{"formula": "MgHgTe2", "sg": "P-4m2, no. 115", "case": "H_i^0, pure-element reservoirs, 32-atom supercell", "xc": "r2SCAN meta-GGA", "remark": "doubtful", "formation energy [eV]": 1.44}
{"formula": "Pt4Pd3Ni", "sg": "C2/m, no. 12", "case": "Pd_Ni^0, supercell size: 32 atoms", "xc": "BEEF-vdW", "density of states within about 0.4 eV of the Fermi level [states/eV per atom]": 1.519, "spin polarisation near the Fermi level [%]": -17.65, "net spin moment of the cell [μB]": 7.849, "largest spin moment on one atom [μB]": 0.861}
{"formula": "Al6C3N2", "sg": "R-3m, no. 166", "case": "Ti_Al (next to 1 N), substituted fraction x = 1/24", "xc": "MACE-MPA-0+D3(BJ) (machine-learned potential)", "substitution energy [eV]": -0.34}
{"formula": "Cu2AgSn3Sb3", "sg": "R3, no. 146", "xc": "r²SCAN-L", "remark": "doubtful: it includes the strain energy of another functional's geometry", "energy of mixing from CuSnSb and AgSnSb in the P3m1 structure [meV/atom]": 15.57}
{"formula": "β-NaN3", "xc": "rev-vdW-DF2", "calculated band gap [eV]": 4.16}
{"formula": "Cd3HgSe2Te2", "sg": "Cm", "case": "Sb substituting for Te (next to 2 Cd and 2 Hg), 1 in 8", "xc": "r2SCAN meta-GGA", "substitution energy [eV]": 1.36}
{"formula": "Pt2PdTe6", "case": "thin film exposing the (11-20) face, ~10 Å slab cut parallel to the {10-10} planes of the hexagonal parent structure", "xc": "HSE06 hybrid DFT", "calculated band gap [eV]": 0.00}
{"formula": "V2W2BC3", "sg": "Cm", "xc": "DFT-LDA", "density of states within about 0.4 eV of the Fermi level [states/eV per atom]": 0.514}
{"formula": "InBi", "sg": "P4/nmm, no. 129", "case": "Hf_In, substituted fraction x = 1/16", "xc": "DFT (PBEsol)", "remark": "doubtful: it relaxed to a cell whose proportions differ from the given one's by over 8%", "density of states within about 0.4 eV of the Fermi level [states/eV per atom]": 0.396}
{"formula": "Ag3AsS4", "sg": "Pmn21, no. 31", "case": "Ga_Ag (site 1 of 2), substituted fraction x = 1/12", "xc": "HSE06 hybrid DFT", "calculated widest gap near the Fermi level [eV]": 1.410, "calculated gap between filled and empty levels [eV]": 1.410}
{"formula": "PtAgCuAl9", "sg": "P4mm, no. 99", "case": "Pb_Al (site 9 of 9), substituted fraction x = 1/36", "xc": "rev-vdW-DF2", "remark": "doubtful: it includes the strain energy of another functional's geometry", "substitution energy [eV]": 1.63}
{"formula": "Ti5WGe2Si2", "sg": "Cmmm, no. 65", "case": "(100) face, slab thickness = 5.3 Å", "xc": "DFT (PBEsol)", "work function [eV]": 3.91}
{"formula": "HfSnO4", "sg": "P-421m, no. 113", "case": "Ga_Sn, substituted fraction x = 1/4", "xc": "RS-DDH", "calculated widest gap near the Fermi level [eV]": 4.009, "calculated gap between filled and empty levels [eV]": 0.839, "largest spin moment on one atom [μB]": 0.210}
{"formula": "CaAg3In", "sg": "I4mm, no. 107", "xc": "PET-OMAD-S (machine-learned potential)", "volume [Å³/atom]": 21.9}
{"formula": "Pt6Al8Si", "sg": "R-3, no. 148", "xc": "MACE-MPA-0 (machine-learned potential)", "volume [Å³/atom]": 16.0}
{"formula": "TaWMo5", "sg": "I4mm, no. 107", "case": "Vac_W^0, supercell size: 35 atoms", "xc": "r2SCAN meta-GGA", "mean outward shift of the defect site's first shell of neighbours [Å]": -0.022, "largest shift of a host atom [Å]": 0.030}
{"formula": "In4GaP3Sb2", "sg": "F222, no. 22", "case": "Sn_Sb, substituted fraction x = 1/6", "xc": "r2SCAN meta-GGA", "substitution energy [eV]": 0.90}
{"formula": "Ti2AlC", "sg": "R3m, no. 160", "case": "(11-20) face, slab thickness = 6.1 Å", "xc": "HISS", "remark": "doubtful: it includes the strain energy of another functional's geometry", "surface energy [J/m2]": 2.68}
{"formula": "K2SrThS4", "sg": "P2/m, no. 10", "case": "Vac_K^0 (site 1 of 2), supercell size: 48 atoms", "xc": "DFT-LDA", "calculated widest gap near the Fermi level [eV]": 2.408, "calculated gap between filled and empty levels [eV]": 0.000}
{"formula": "Ti2WMoTe8", "sg": "P-6m2", "case": "neutral Te-on-W antisite, 48-atom cell", "xc": "r²SCAN+rVV10", "mean outward shift of the defect site's first shell of neighbours [Å]": 0.236, "largest shift of a host atom [Å]": 0.339}
{"formula": "rock salt SrPo", "case": "(001) face, slab thickness = 16.9 Å", "xc": "v2-sregTM", "electron affinity [eV]": 2.68}
{"formula": "Cu2O", "sg": "Cmcm, no. 63", "observed": "Cu2O (cuprite, Pn-3m): band gap 2.1 eV", "xc": "HSE12s", "calculated smallest direct gap [eV]": 2.608}
{"formula": "LaMn2SiN", "sg": "Cmcm, no. 63", "case": "Fe_Mn, substituted fraction x = 1/12", "xc": "DFT (PBEsol)", "remark": "not the ground state", "density of states within about 0.4 eV of the Fermi level [states/eV per atom]": 0.755, "spin polarisation near the Fermi level [%]": -12.58, "net spin moment of the cell [μB]": 13.19, "largest spin moment on one atom [μB]": 1.424}
{"formula": "MgZnVO4", "sg": "Imma, no. 74", "xc": "HSE06 hybrid DFT", "largest spin moment on one atom [μB]": 0.955}
{"formula": "Ta4Mo", "case": "thin film exposing the (001) face, approximately 8 Å thick, {100} in cubic notation", "xc": "TM", "calculated band gap [eV]": 0.00}
{"formula": "CrAg3S4", "sg": "I-42m, no. 121", "case": "Vac_Cr^0, pure-element reservoirs, 32-atom supercell", "xc": "HSE06 hybrid DFT", "remark": "doubtful: it includes the strain energy of another functional's geometry", "formation energy [eV]": 5.75}
{"formula": "SrWGaO5", "sg": "C2/c, no. 15", "case": "(110) face, slab thickness = 10.3 Å", "xc": "HISS", "ionization potential [eV]": 2.76}
{"formula": "VMo4", "sg": "C2/m, no. 12", "case": "(010) face, slab thickness = 8.7 Å", "xc": "HSE06 hybrid DFT", "work function [eV]": 4.54}
{"formula": "Zr2CoS4", "sg": "Cm, no. 8", "case": "(010) face, slab thickness = 3.6 Å", "xc": "r2SCAN meta-GGA", "magnetic moment [μB/atom]": 0.14}
{"formula": "Ca2Ir3ZnGa4", "sg": "P-4m2, no. 115", "case": "Hg_Ga (site 2 of 3), substituted fraction x = 1/16", "xc": "vdW-DF", "density of states within about 0.4 eV of the Fermi level [states/eV per atom]": 0.455}
{"formula": "Sc4Ge2N", "sg": "I4/mmm, no. 139", "case": "S_N, substituted fraction x = 1/5", "xc": "r²SCAN+SOC", "density of states within about 0.4 eV of the Fermi level [states/eV per atom]": 0.637}
{"formula": "Ba2GeAs2", "sg": "P21/c, no. 14", "case": "In_Ge, substituted fraction x = 1/8", "xc": "DFT (PBEsol)", "net spin moment of the cell [μB]": 0.954, "largest spin moment on one atom [μB]": 0.073}